formula & space group & system & theory & result \\
\hline
HfCoGa5 & P4/mmm & - & r2SCAN & average volume per atom 15.7 Å³ per atom \\
BHf$_3$N$_3$Y & Pm$\bar{3}$m & - & r2SCAN & formation enthalpy -1.68 eV/atom \\
BiFS$_2$Sr & P4/nmm & - & r2SCAN+rVV10 & crystal density 5.58 g/cc; energy above the convex hull of competing phases -6 meV atom⁻¹; cohesive energy 4.33 eV/atom \\
Nb$_3$O$_{24}$P$_6$W & R3 & - & HSE06 & computed band-gap energy 0.22 eV \\
YAM (YAM) & - & - & HSE06 & computed minimum direct band gap 6.12 eV \\
PaSc$_3$ & P$\bar{6}$m2 & - & r2SCAN & magnetic moment per atom 0.29 μB per atom \\
antiperovskite AlCTi$_3$ & - & (100) facet & the study of adsorption in HSE06+D4 (starting from r2SCAN's structures) & HSE06+D4 adsorption energy of chlorine -2.62 eV \\
GaS$_4$Y$_6$ & Cmcm & - & r2SCAN+rVV10 & bulk modulus K 86 GPa \\